Calculated properties

| formula | space group | method | atomic volume [A^3/atom] |
|---|---|---|---|
| SnZr2S2Se4 | C2, No. 5 | r2SCAN+D3(BJ) | 25 |